α-Al₂O₃(0001) (hydroxylated, bridging OH: 15.3 nm⁻²), band of the O-H stretch of hydrogen-bonded OH bonded to two Al (one mode per cell) at the reacting site after the step O-H* + RuCp2 → O-Ru(C5H5)* + CpH, 1.4 nm² cell by GGA-PBEsol (remark: such values missed their lab check in r2SCAN+rVV10; the product may have lower forms) → wave number (harmonic) 3556 cm⁻¹
short-circuited capacitor of wurtzite Al₀.₆₇Sc₀.₃₃N (0001) between a Mo(110) bottom electrode and a W(110) top electrode, 8 cation planes thick, ordered alloy with zigzag chains of the rarer cation, bcc Mo and bcc W strained to fit the film, abrupt single-domain model, polarized away from the top interface by HSE06 band edges on the r2SCAN+rVV10 line-up (remark: this method missed its lab check) → Φn (P pointing away from the interface) 1.30 eV, electron injection barrier at the electrode to which the polarization points 1.76 eV, p-type SBH (polarization away from the interface) 2.95 eV, hole Schottky barrier height with polarization pointing toward the interface 2.49 eV
Ta(CH₃O)₂(CH₃)Cl₂ + CH₃OH → Ta(CH₃O)₃Cl₂ + CH₄ (gas-phase protonolysis) by r2SCAN-D4//ωB97X-D3(BJ) (remark: the same calculation in ωB97M-V missed its lab check on transition metals' reaction enthalpies) → enthalpy change of the reaction at 298 K -155.2 kJ/mol
In-Ga-Zn oxide (amorphous, 1:2:1 metal atomic ratio), Zn atom (bonded to 4 O; to 3 O without the defect; 2.72 Å from the defect) at an O vacancy holding two H (charge +2; as one H on metal and a hydroxyl; the missing O was bonded to 2 Ga and 1 Zn; nearest metals Ga at 1.7 Å, Zn at 2.1 Å, Ga at 2.9 Å, Ga at 3.1 Å and Zn at 3.3 Å) by r²SCAN (remark: not checked against measurements; a learned potential made the glass; includes a lasting rearrangement of the glass; without the cell's charged background, about 0.2 eV higher per unit of positive charge; with the core hole its sign may differ) → ΔEB(Zn 1s, initial state) with respect to the pristine-film Zn average -0.27 eV, change in the atom's initial-state Zn 1s binding energy on introducing the defect -0.45 eV
surface dissociation step CH₂CHCCH* + * → CH₂CHCC* + H* on Si/Ti-terminated Ti₅Si₃(0001) by harmonic transition-state theory on optB88-vdW//rev-vdW-DF2 (remark: the same calculation in rev-vdW-DF2 missed its lab check on barriers; the program warned about an electronic state) → log10(k1/s⁻¹), forward step, T = 200 °C -0.9, log10(k1/s⁻¹), forward step, T = 300 °C 1.6, log10(k1/s⁻¹), forward step, T = 400 °C 3.4, log10 of the reverse rate coefficient in s⁻¹ per surface site at 300 °C, for unit coverages of the reacting species -2.9, log10 of the reactive uptake coefficient per gas-surface collision at T = 300 °C 0.0
polar o-phase (Pca21) HfO₂ (100) film with 6 layers of metal ions and vacuum on both sides, polar axis c, with 1 × (O replaced by 2 F) on each face per 25 Å² cell by HSE06 on r2SCAN+rVV10 geometries (remark: not checked against measurements; the bare film is only metastable) → formation energy of the F-substituted slab from the clean slab and HF with loss of H₂O, per O replaced by 2 F (negative if favourable) -2.421 eV, Δ(E_vac − E_VBM) relative to the bare film (bulk VBM, mean of the two faces) 0.31 eV
clean (100)-oriented MgO surface, surface Mg atom (bonded to 4 O, and to 2 F of the adsorbate; level with the adsorbate-free surface's top heavy atom; one of 2 alike) beside reacted hexafluorobutadiene (split into C4F5 (on Mg and O) and F (on Mg)), coverage 0.71 per nm² by r2SCAN+rVV10 (remark: other products may be lower) → length of the shortest magnesium–oxygen bond 2.01 Å, largest bonded Mg–O distance 2.14 Å, distance from Mg to the nearest F atom of the adsorbate 2.11 Å, d_max(Mg–F) to the adsorbate 2.24 Å
reaction Rh(C2H4)2(acac)* → Rh(C2H4)(acac)* + C2H4* on Rh(211) precovered with 11.2 H per nm², 1.78 nm² cell, acac: acetylacetonate by optB88-vdW//rev-vdW-DF2 (remark: the same calculation in rev-vdW-DF2 missed its lab check on clean surfaces' barriers; DFT didn't follow the whole path; it binds differently on the clean surface) → transition-state destabilisation relative to the clean surface, both energies referenced to the gas (positive = less stable) 0.68 eV
clean (111)-oriented Cu₂O surface, surface Cu atom (bonded to H and O, and to 2 Si of the adsorbate; 0.1 Å below the adsorbate-free surface's top heavy atom) beside reacted Si2H6 (split into SiH3 (on Cu and O) and SiH3 (on Cu)), coverage 0.81 per nm² by PBEsol ΔSCF on r2SCAN+rVV10 geometries (remark: its lab check passed, but had no case like this; another termination may be more stable; the surface is metastable, as it has a lower form; includes a rearrangement of the slab; other products may be lower; less sure for a transition metal in a compound) → binding energy offset of the copper 2p3/2 photoemission peak from the substrate's own peak 0.93 eV
amorphous InZnO_x (In/Zn = 1/5), O atom (neighbours Zn at 1.94 Å (which has 3 O), Zn at 2.00 Å (4 O), Zn at 2.00 Å (4 O), Zn at 2.09 Å (4 O); 2.35 Å from the defect) at an O vacancy (charge +2; the missing O was bonded to 4 Zn; nearest metals Zn at 2.0 Å, Zn at 2.4 Å, Zn at 2.4 Å, Zn at 2.5 Å and Zn at 3.2 Å), 1 eV broadening, energy scale calibrated to ZnO's measured peak by LAK with a full core hole on r2SCAN geometries (remark: such values missed their lab check; a learned potential made the glass; includes a lasting rearrangement of the glass) → O K-edge onset energy (σ = 0.25 Mb) 531.69 eV, intensity-weighted mean energy of the O K-edge absorption (528–548 eV) 538.46 eV, energy of the 1st of 3 peaks in the oxygen K-edge X-ray absorption spectrum 534.5 eV, O K-edge photoabsorption peak location (no. 2 of 3) 537.9 eV, energy of the 3rd of 3 absorption maxima at the oxygen K edge 545.4 eV
GeSe in the amorphous state, one Ar atom by r2SCAN+rVV10 (remark: not checked against measurements; a learned potential made the glass) → E(host + gas) − E(host) − E(free gas) at the most stable site (median of 5 cells) 0.17 eV, energy of solution from the free gas into the most stable site, zero-point energy included (negative if bound, median of 5 simulation cells) 0.19 eV
the aqueous oxidation of the Si-Sn bond of SiH3-SnH3 (a cluster model of SiGeSn) by H2O2, 3 further explicit waters, etchant at 1 mol/L, an alternative to the lowest path found, one-step oxidation by ωB97M-V/SMD//B3LYP-D4 (remark: this method missed its lab check) → Gibbs energy of activation at 25 °C taken as the largest increase from the reactants or any preceding minimum 121.3 kJ/mol
In-Ga-Zn oxide (amorphous, 2:1:3 metal atomic ratio), 24 In atoms, defect-free, quenched sample 6 by r2SCAN with semicore states (remark: such values missed their lab check, which had only other elements; a learned potential made the glass) → mean absolute C_Q(¹¹⁵In) (all sites) 224 MHz, mean absolute ¹¹⁵In quadrupolar coupling constant C_Q over the 7 sites coordinated by 5 O atoms 244 MHz, mean absolute ¹¹⁵In quadrupolar coupling constant C_Q over the 16 sites coordinated by 6 O atoms 205 MHz
HfZrO4 (space group Pc), vacancy of O next to interstitial H, on the O site with 1 Hf + 2 Zr neighbours at a mean 2.11 Å, net spin 0 μB at charge +1 and 1 μB at charge 0 by HSE (remark: one charge is never the lowest (negative U)) → mass-weighted atomic displacement between the relaxed +1 and 0 charge states 2.16 amu^½ Å, largest single-atom relaxation between charge states +1 and 0 0.17 Å
bare (111)-oriented platinum surface, ordered monolayer of the alcohol C18H38O (R-OH → RO* + ½ H2, R = octadecyl), 3.75 molecules per nm², 1 per cell by optB88-vdW on rev-vdW-DF2 geometries (remark: not checked against measurements) → monolayer formation energy per molecule from the uncoated substrate and the vapor (negative values favorable) -1.79 eV
amorphous GaZnO_x (Ga/Zn = 2/1), O atom (bonded to 2 Ga and 1 Zn at 1.83 to 1.91 Å), defect-free, quenched sample 7 by r2SCAN with semicore states (remark: such values missed their lab check; a learned potential made the glass) → oxygen-17 quadrupolar coupling C_Q 3.99 MHz
gaseous Al(SH)2, name: bis(sulfanyl)aluminium by binary-encounter-Bethe (BEB) theory on G0W0 levels//ωB97X-D3(BJ) (remark: this method missed its lab check) → maximum total EI cross section 12.2 Å²
4H-SiC (space group P6₃mc), antisite silicon on the carbon sublattice complexed with a carbon-site vacancy (Si_C–V_C), 4H polytype, charge +1, C1 symmetry, local vibrational mode: the 2nd highest of 2, in a phonon gap by r²SCAN → fraction of the mode's kinetic energy localized on the defect's Si atom 0.44, fractional contribution to the mode's kinetic energy from one Si neighbor 2.16 Å from the defect Si (top contributor of 2 such neighbors) 0.21, modal kinetic energy fraction (one Si at 2.20 Å from the defect Si) 0.12, fraction of the mode's kinetic energy on a Si atom 2.16 Å from the defect Si (smaller fraction of 2 such atoms) 0.10, polar angle θ of the displacement relative to c (defect Si) 67 degrees
bare Co(0001), surface Co atom (bonded to H and 9 Co, and to Si of the adsorbate; 0.1 Å above the adsorbate-free surface's top heavy atom; one of 2 alike) beside the adsorbed product of the step SiH3(NiPr2) → SiH3* + NiPr2*, coverage 1.19 per nm² by RPBE ΔSCF on r2SCAN+rVV10 geometries (remark: its lab check passed, but had no case like this; its calibration, in a metal, may not carry over; the product may have lower forms; about the mean of a spin-split line) → Co 2p3/2 binding energy (referenced to the Fermi level, calibrated to one measured line) 778.27 eV
bare (110)-oriented tantalum surface, ordered monolayer of the alkyne C14H26 (R-C≡CH → RCC* + ½ H2, R = dodecyl), 4.35 molecules per nm², 1 per cell by optB88-vdW on rev-vdW-DF2 geometries (remark: this kind of calculation missed its lab check; such changes were mostly too negative; noisy by about 0.05 eV) → WF shift vs. uncoated substrate -0.89 eV
first saddle point on the aqueous path for Si-N bond cleavage in Si(NH₂)₂F-NHSiH₃, a cluster model of silicon nitride, by HF₂⁻ with NH₄⁺, 3 further explicit waters, etchant at 1 mol/L, its parts already together, associative path; at this point: Si-F forms by B3LYP-D4/C-PCM → absolute value of the imaginary frequency 114 cm⁻¹
Si₄O₅N₂ in the amorphous state, one NH3 molecule, at one cell's bottleneck, in a ring of 8 Si, 3 N and 5 O atoms, centred 2.03 Å from the nearest atom of the undisturbed glass, closest contact H to O 1.94 Å by transition-state theory on r2SCAN+rVV10 (remark: not checked against measurements; a learned potential made the glass; may hold only below about 10^-3 Pa; a lower path may be missing; uncertain by an order of magnitude or more; a real film may be far more permeable) → log10 permeability coefficient (mol m⁻¹ s⁻¹ Pa⁻¹) for that cell at 25 °C, dilute gas -42.6
a regular Si-Si bond with added N near the interface of SiO2 on Si(001) (model 2), 1.9 Å into the Si from interface 1 by HSE (remark: one site in one model; shallow levels aren't counted; the defect moves or rebonds away from this site; its rebonding leaves an atom further out short of a bond) → stable defect charge at EF − EV = 0, with EV that of Si 1 e, equilibrium defect charge for the Fermi level at EC of Si -1 e
In-Ga-Zn oxide (amorphous, 3:2:1 metal atomic ratio), Ga atom (with a share of the trapped electrons; neighbours O at 1.89, 1.90 and 1.93 Å; nearest metal Zn at 2.53 Å; 1.65 Å from the defect) at an O vacancy (charge 0; the missing O was bonded to 1 In, 1 Ga and 1 Zn; nearest metals Zn at 1.5 Å, Ga at 1.7 Å, In at 2.5 Å, In at 3.1 Å and Ga at 3.4 Å) by LAK on r2SCAN geometries (remark: such values missed their lab check; a learned potential made the glass) → C_Q(⁷¹Ga) -18.7 MHz, EFG asymmetry parameter η 0.15
HfSiO₄ (space group I4₁/amd), phosphorus on the silicon site complexed with yttrium on the hafnium site (P_Si–Y_Hf), charge -2, atom: O with 1 P at 1.57 Å, 1 Y at 2.25 Å and 1 Hf at 2.26 Å, 1.5 Å from the defect by HSE06 ΔSCF on r2SCAN geometries (remark: such values missed their lab check) → O 1s binding energy shift with respect to the pristine bulk -0.55 eV
Al8SbAs7 (space group F-43m), C on Al's site, an ordered alloy, on the 16e site with 3 As + 1 Sb neighbours at a mean 2.49 Å by DD-RSH-CAM (remark: this method missed its lab check on levels) → emission linewidth at 300 K for hole capture by the 0 charge state 0.22 eV
amorphous Ga-Zn oxide (Ga:Zn = 5:1), Ga atom (neighbours O at 1.88, 1.89, 1.93 and 1.98 Å; H at 1.68 Å; nearest metal Ga at 2.78 Å; 1.68 Å from the defect) at interstitial H (charge -1; as H on metal; nearest metals Ga at 1.7 Å, Ga at 1.8 Å, Ga at 2.8 Å, Ga at 3.0 Å and Ga at 3.6 Å) by r2SCAN ΔSCF (remark: not checked against measurements; a learned potential made the glass; usually not the lowest form at this charge; includes a lasting rearrangement of the glass; without the cell's charged background, about 0.2 eV higher per unit of positive charge) → EB(Ga 2p) − ⟨EB(Ga 2p, defect-free film)⟩ -0.30 eV
m-ZrO₂, aluminum on the zirconium site complexed with nitrogen on the oxygen site (Al_Zr–N_O), charge +3, spin 1/2, on the O site with 3 Zr at a mean 2.09 Å, about C1 symmetry, nucleus: O with 1 Al at 1.84 Å and 3 Zr at 2.21 to 2.28 Å, 2.63 Å from the atom with the most spin by DD-PBE0 on HSE06 geometries (remark: the sign means little, as η is near 1) → electric quadrupole interaction constant eQV_zz/h of O-17 1.04 MHz
breaking of the Ga-N bond in a cluster model of GaN, GaCl₂(H₂O)-NHGa(OH)₂(H₂O), on reaction with OH⁻ in the aqueous phase, 3 further explicit waters, etchant at 1 mol/L, hydrolysis by ωB97M-V/C-PCM//B3LYP-D4 (remark: this method missed its lab check; the change with temperature is unreliable; the metal has fewer neighbors than in many solids, so may react far more easily than its film; the metal may hold too few waters; ωB97M-V's barriers on metals are below measured ones; forms with a further bridge, which can be much lower, were left out) → log₁₀(k_TST/s⁻¹) per bond (80 °C, [etchant] = 1 M) 4.8
amorphous GaZnO_x (Ga/Zn = 1/5), Ga atom (bonded to 4 O; 3.80 Å from the defect) at an O vacancy (charge 0; the missing O was bonded to 1 Ga and 3 Zn; nearest metals Ga at 1.5 Å, Zn at 1.6 Å, Zn at 2.7 Å, Zn at 2.8 Å and Zn at 3.1 Å) by LAK on r2SCAN geometries (remark: such values missed their lab check; a learned potential made the glass) → C_Q(⁷¹Ga) 16.8 MHz
fluorinated wurtzite ZnO (101̄0) surface with an F coverage of 11.9 nm⁻², ligand transfer F* + SiCl3(CH3) → Cl* + SiFCl2(CH3), which hands Cl to a top Zn atom (originally bonded to 4 F and 1 O), 1.34 nm² cell by RPBE//r2SCAN+rVV10 (remark: r2SCAN+rVV10 missed its lab check on barriers; a more strongly bound state lies off this path; the surface is metastable, as it has a lower form) → Ea,overall (largest rise from any state to a later one, incl. desorption) 1.23 eV
reaction Ru(CH2CHCHCH2)(PhEt)(g) → Ru(s) + cyclo[C(CHCH2)CHCHCHCHCH](g) + 2 C2H4(g), PhEt: ethylbenzene by r2SCAN+rVV10//rev-vdW-DF2 (remark: this method missed its lab check, putting depositions too far uphill) → electronic contribution to the reaction energy 0.75 eV, reaction free energy at 200 °C with each gas at 1 bar -1.07 eV, reaction free energy at 300 °C with each gas at 1 bar -1.42 eV, reaction free energy at 400 °C with each gas at 1 bar -1.76 eV